Computed values

Task: estimate the r2SCAN+rVV10 result for the reaction [C6H6N]* + SiH2(NEt2)2 → NEt2* + [C6H6N]SiH2(NEt2) (SiH2(NEt2)2 = bis(diethylamino)silane) at a full inhibitor layer of aniline (bound by aniline → C6H6N* + ½ H2; 5.4 per nm²) on pristine Cu(111) (cell footprint 1.48 nm²) (remark: a surface atom is drawn up, over an unknown barrier; an unconfirmed saddle).
Answer: shorter forming-or-breaking Si-N distance at the TS 1.80 angstrom, longer of the two Si-N distances involved in the reaction at the transition state 2.56 angstrom, shorter forming-or-breaking N-Cu distance at the TS 1.92 angstrom and longer of the two N-Cu distances involved in the reaction at the transition state 2.15 angstrom

Task: estimate the transition-state theory on rev-vdW-DF2//r2SCAN+rVV10 result for the reaction N-H* + Ru(tmm)(CO)3 → N-Ru(CO)3(tmm·H)* (Ru(tmm)(CO)3 = tricarbonyl(trimethylenemethane)ruthenium) on alpha-cristobalite SiO2(101) with 4.9 surface NH2 sites/nm² (1.63 nm² surface unit cell, gas-phase pressure of 10 Pa) (remark: this method missed its lab check on sticking probabilities; a lower path may exist; the product can fall back, so it assumes a further step that takes 1 s; the slab has a lower form; the surface is metastable, as it has a lower form; with estimated vibrations).
Answer: common logarithm of the net per-site reaction rate in s⁻¹ at 150 °C, competition from other reactions ignored -12.9, common logarithm of the net per-site reaction rate in s⁻¹ at 250 °C, competition from other reactions ignored -13.1, common logarithm of the net per-site reaction rate in s⁻¹ at 350 °C, competition from other reactions ignored -13.2 and common logarithm of the net per-site reaction rate in s⁻¹ at 450 °C, competition from other reactions ignored -13.2

Task: estimate the transition-state theory on r2SCAN+rVV10 result for the reaction RuO4 → RuO3* + O* (with further changes of bonds) on clean CoSi2(111) surface with Si-Co-Si trilayer termination (1.10 nm² surface unit cell, gas-phase pressure of 10 Pa) (remark: this method missed its lab check on sticking probabilities; a higher saddle may lie on the way; a structure isn't fully relaxed; other bonds change too).
Answer: common logarithm of the net per-site reaction rate in s⁻¹ at 150 °C, competition from other reactions ignored 4.3, common logarithm of the net per-site reaction rate in s⁻¹ at 250 °C, competition from other reactions ignored 4.3, common logarithm of the net per-site reaction rate in s⁻¹ at 350 °C, competition from other reactions ignored 4.2 and common logarithm of the net per-site reaction rate in s⁻¹ at 450 °C, competition from other reactions ignored 4.2

Q: What does transition-state theory on r2SCAN+rVV10 give for MoO2Cl2 adsorbed on a full inhibitor layer of isopropanol (bound by iPrOH → C3H7O* + ½ H2; 5.0 per nm²), less one molecule per cell, on clean TiN(100) surface (cell footprint 1.78 nm²) (remark: not checked against measurements; it binds more strongly between the inhibitors; with estimated vibrations)?
A: The activation energy for molecular desorption from the Arrhenius equation at 400 °C is 1.95 eV, the log10 of the pre-exponential factor for molecular desorption in s⁻¹ at 400 °C is 19.1, the common logarithm of k_des in s⁻¹ for the molecularly adsorbed species leaving intact at 250 °C is 0.3, the common logarithm of k_des in s⁻¹ for the molecularly adsorbed species leaving intact at 400 °C is 4.5 and the common logarithm of k_des in s⁻¹ for the molecularly adsorbed species leaving intact at 550 °C is 7.2.

Task: estimate the ωB97M-V//r2SCAN+rVV10 result for the reaction Ru(dmbd)(CO)3 → Ru(dmbd)(CO)2* + CO (Ru(dmbd)(CO)3 = tricarbonyl(2,3-dimethylbutadiene)ruthenium) on (0001) face of beta-Si3N4 with a mixed termination of 6.0 Cl and 6.0 NH per square nanometre (cell footprint 1.50 nm²) (remark: r2SCAN+rVV10 missed its lab check on barriers).
Answer: E_a from the adsorbed state 1.54 eV and transition-state energy relative to the separated reactants 1.00 eV

Task: estimate the transition-state theory on HSE06-D3(BJ)//r2SCAN+rVV10 result for the reaction Co(C5H5)* + H2 → CoH(C5H5)* + H* (with that H on an atom that held the fragment) on a-HfO2/O-Co(C5H5)* with 6.7 OH nm⁻², formed via O-H* + CoCp2 → O-Co(C5H5)* + CpH (1.19 nm² surface unit cell, gas-phase pressure of 10 Pa) (remark: not checked against measurements; one patch of a glass that a learned potential made; the precursor's own reaction is doubtful; the reference surface relaxed to a lower form; with estimated vibrations).
Answer: common logarithm of the forward reaction rate coefficient (per second, from the adsorbed state) at 250 °C 2.3

Task: estimate the transition-state theory on optB88-vdW//r2SCAN+rVV10 result for the reaction N-H* + MoO2Cl2 → N-MoOCl2(OH)* on θ-TaN(0001) slab with a complete layer of NH sitting where the next N atoms would be (0.89 nm² surface unit cell, gas-phase pressure of 10 Pa) (remark: r2SCAN+rVV10 missed its lab check on sticking probabilities; crowded by its periodic images; its electronic state is in doubt; the adsorbed molecule is an ion).
Answer: activation energy of the reaction from the adsorbed state, from the local Arrhenius slope at 250 °C 1.00 eV, common logarithm of the forward reaction rate coefficient (per second, from the adsorbed state) at 250 °C 2.4 and base-10 logarithm of the per-site forward rate in s⁻¹ at 250 °C, assuming no reverse reaction -2.5

Task: estimate the optB88-vdW//r2SCAN+rVV10 result for the reaction Ru(cymene)* + H2 → RuH(cymene)* + H* (with that H on an atom that held the fragment) on amorphous MoO3 with 4.1 OH per nm² (a model of molybdenum's native oxide), carrying the product of Ru(cymene)(chd) → Ru(cymene)* + chd (cell footprint 1.46 nm²) (remark: not checked against measurements; a lower path may exist; from a constrained structure, not a true saddle; includes a rearrangement of the surface; one patch of a glass that a learned potential made; the precursor's own reaction is doubtful).
Answer: E_a from the adsorbed state 0.32 eV

Task: estimate the transition-state theory on optB88-vdW//r2SCAN+rVV10 result for tris(acetylacetonato)iridium adsorbed on pristine Ru(0001) (cell footprint 1.57 nm²) (remark: not checked against measurements; crowded by its periodic images; the adsorbed molecule has a nearly broken bond).
Answer: activation energy for molecular desorption from the Arrhenius equation at 250 °C 3.50 eV, common logarithm of k_des in s⁻¹ for the molecularly adsorbed species leaving intact at 150 °C -18.9, common logarithm of k_des in s⁻¹ for the molecularly adsorbed species leaving intact at 250 °C -10.9, common logarithm of k_des in s⁻¹ for the molecularly adsorbed species leaving intact at 350 °C -5.5 and common logarithm of k_des in s⁻¹ for the molecularly adsorbed species leaving intact at 450 °C -1.6

Task: estimate the RPBE//r2SCAN+rVV10 result for the reaction MoO2Cl2 → MoO2Cl* + Cl* on 0.50 ML O/Mo(110) in the (2×1) phase (3-fold hollow sites) (cell footprint 1.12 nm²) (remark: r2SCAN+rVV10 missed its lab check on barriers; a lower path may exist; its electronic state is in doubt; other bonds change too; the path was followed in a higher electronic state).
Answer: transition-state energy relative to the separated reactants -0.02 eV

Task: estimate the transition-state theory on r2SCAN+rVV10 result for H2 adsorbed on a full inhibitor layer of acetic acid (bound by AcOH + OH* → C2H3O2* + H2O; 3.4 per nm²) on amorphous WO3 with 4.1 OH/nm² (model of the native oxide on W) (1.46 nm² surface unit cell, gas-phase pressure of 10 Pa) (remark: this method missed its lab check on layers' densities and losses; one patch of a glass that a learned potential made; the reference surface relaxed to a lower form).
Answer: common logarithm of the fraction of sites occupied by the intact molecule at equilibrium at 250 °C, disregarding reactions -7.3

Q: What does optB88-vdW//r2SCAN+rVV10 give for the reaction Si-H* + MoO2(acac)2 → Si-MoO2(acac)* + Hacac (MoO2(acac)2 = bis(acetylacetonato)dioxomolybdenum) on Si(100)-(2×1), with one H on each dimer atom (2.36 nm² cell) (remark: not checked against measurements)?
A: The ΔE_rxn (separated reactants → adsorbed products) is 0.21 eV, the reaction energy including product desorption, relative to the separated reactants is 0.98 eV and the gaseous product desorption energy is 0.76 eV.

Task: estimate the r2SCAN+rVV10 result for the reaction O-[C3H9Si]* + WOCl4 → O-WCl4(O[C3H9Si])* at a full inhibitor layer of (dimethylamino)trimethylsilane (bound by SiMe3(NMe2) + H* → SiC3H9* + C2H7N; 2.7 per nm²) on a-Al2O3 with a surface OH coverage of 7.2 per nm² (cell footprint 1.11 nm²) (remark: one patch of a glass that a learned potential made; the slab has a lower form).
Answer: Bader charge of the reacting Si atom at the transition state 2.97 e and Bader charge of the reacting W atom at the transition state 2.75 e

Task: estimate the transition-state theory on r2SCAN+rVV10 result for the reaction [C4H9S]* + MoCl5 → Cl* + [C4H9S]MoCl4 at a full inhibitor layer of butanethiol (bound by BuSH → C4H9S* + ½ H2; 6.1 per nm²) on pristine Co(0001) (1.47 nm² surface unit cell, gas-phase pressure of 10 Pa) (remark: not checked against measurements; a higher saddle may lie on the way; an inhibitor lifts off the surface, over an unknown barrier; from a constrained structure, not a true saddle; includes a rearrangement of the surface; the adsorbed precursor is ionized, so this holds only at about one per cell; the top may be a constrained point on the way into the layer; with estimated vibrations).
Answer: activation energy of the reaction from the adsorbed state, from the local Arrhenius slope at 400 °C 2.15 eV, log10 of the forward prefactor in s⁻¹ at 400 °C, with the adsorbed state as the initial state 12.1 and common logarithm of the forward reaction rate coefficient (per second, from the adsorbed state) at 400 °C -4.0

Q: What does transition-state theory on optB88-vdW//r2SCAN+rVV10 give for the reaction [C4H9S]* + Mo(NMe2)4 → NMe2* + [C4H9S]Mo(NMe2)3 (Mo(NMe2)4 = tetrakis(dimethylamido)molybdenum) at a full inhibitor layer of butanethiol (bound by BuSH → C4H9S* + ½ H2; 6.1 per nm²) on pristine W(110) (1.48 nm² surface unit cell, gas-phase pressure of 10 Pa) (remark: not checked against measurements; a structure isn't fully relaxed; an inhibitor lifts off the surface, over an unknown barrier; from a constrained structure, not a true saddle; its electronic state is in doubt; with estimated vibrations)?
A: The common logarithm of the forward reaction rate coefficient (per second, from the adsorbed state) at 250 °C is -68.0.

Task: estimate the r2SCAN+rVV10 result for the reaction MoO2(acac)* + H2 → MoHO2* + Hacac on Cu2O(100) with 5.6 bridging OH per nm² (a model of copper's native oxide), carrying the product of O-H* + MoO2(acac)2 → O-MoO2(acac)* + Hacac (cell footprint 1.43 nm²) (remark: the precursor's own reaction is doubtful).
Answer: zero-point correction to the TS energy referenced to the separated reactants 0.11 eV